Cu self-diffusion along the coincidence interface of Cu(001) with TiN(001), matched at 13:9 surface cells, rotated by 33.7°, TiN strained by 1.5% and 1.5%
functional: PBEsol
remark: the same calculation in r2SCAN missed its lab check; an idealized interface
V_Cu formation energy: 0.24 eV
E_f(Cu_i): 0.47 eV